DFT results

Task: estimate the r²SCAN result for TiIrSi in P-62m.
Answer: ε<sub>2</sub>^inter(3 eV) 18 and ε<sub>2</sub>^inter(5 eV) 9.6

Task: estimate the r²SCAN result for Ga<sub>2</sub>Zn<sub>10</sub>Y in #69.
Answer: ε<sub>2</sub>^inter(0.5 eV) 79, ε<sub>2</sub>^inter(0.75 eV) 49, ε<sub>2</sub>^inter(1 eV) 53, ε<sub>2</sub>^inter(1.25 eV) 53, ε<sub>2</sub>^inter(1.5 eV) 52 and ε<sub>2</sub>^inter(2 eV) 45

Task: estimate the r²SCAN result for PdYSi<sub>2</sub> in #63.
Answer: ε<sub>2</sub>^inter(3 eV) 12 and ε<sub>2</sub>^inter(5 eV) 8.3

Task: estimate the r²SCAN result for InPd<sub>2</sub>Y<sub>2</sub> in #65.
Answer: ε<sub>2</sub>^inter(0.5 eV) 60, ε<sub>2</sub>^inter(0.75 eV) 34, ε<sub>2</sub>^inter(1 eV) 21, ε<sub>2</sub>^inter(1.25 eV) 20, ε<sub>2</sub>^inter(1.5 eV) 22 and ε<sub>2</sub>^inter(2 eV) 13

Q: What does r²SCAN give for GaNi<sub>5</sub>S in #123?
A: The ε<sub>2</sub>^inter(3 eV) is 8.0 and the ε<sub>2</sub>^inter(5 eV) is 7.2.

Q: What does r2SCAN+rVV10 give for CuBa<sub>2</sub>Te<sub>2</sub>F<sub>2</sub> in #115?
A: The ε<sub>2</sub>^inter(3 eV) is 1.1 and the ε<sub>2</sub>^inter(5 eV) is 7.0.

Q: What does r²SCAN give for CaIr3Ga4 in P4/mmm?
A: The ε<sub>2</sub>^inter(3 eV) is 11 and the ε<sub>2</sub>^inter(5 eV) is 5.7.

Task: estimate the r²SCAN result for Pt2AgIn4 in R-3m.
Answer: ε<sub>2</sub>^inter(3 eV) 12 and ε<sub>2</sub>^inter(5 eV) 4.4